We ran DD-r2SCAN on the H–Zr complex (H_{i}–Zr_{Si}) in alpha-quartz silica (net spin 1 μB at charge 0 and 0 μB at charge -1, in a metastable form at charge 0) (remark: one charge is never the lowest (negative U)) and found that its mass-weighted structural difference ΔQ = (Σ mi ΔR_i²)^½ between charge states 0 and -1 is 4.38 amu^½ Å and its max. atomic displacement, 0/-1 is 1.03 Å. We ran r2SCAN+rVV10 on RuO4 on Si(100)(2×1) with a single NH2 and a single H on each dimer, the NH2 groups aligned on one side of the row (coverage 0.85 per nm², intact) (remark: not checked against measurements; the gap nearly closes, so it's sensitive to the cell and method; at best metastable, as a reacted form is lower in r2SCAN+rVV10; a bond of the surface opens) and found that its binding energy to the surface (negative if bound) is -2.92 eV.